{"formula": "Hf₂TaNbC₄", "sg": "P2/m", "case": "B dopant on a C site (B_C) (next to 3 Hf, 1 Nb and 2 Ta), 12.5% B doping", "xc": "PBEsol", "remark": "doubtful: the k-mesh, or the interpolation on it, may be too coarse", "electronic DOS in a window of about ±0.4 eV centered on the Fermi energy [states/eV per atom]": 0.285}
{"formula": "CsOs2O6", "sg": "I41/amd", "case": "neutral Cs vacancy, 36-atom cell", "xc": "PBE", "electronic DOS in a window of about ±0.4 eV centered on the Fermi energy [states/eV per atom]": 0.655}
{"formula": "Y₃Sc₂InP₆", "sg": "P3m1", "case": "neutral antisite P on the Y sublattice (P_Y) (site 3 of 3), 48-atom supercell", "xc": "LDA", "electronic DOS in a window of about ±0.4 eV centered on the Fermi energy [states/eV per atom]": 0.230}
{"formula": "Ta₃Al₅", "sg": "P4/mmm", "case": "neutral Ta vacancy (V_Ta) (site 3 of 3), 32-atom supercell", "xc": "PBE", "electronic DOS in a window of about ±0.4 eV centered on the Fermi energy [states/eV per atom]": 0.385}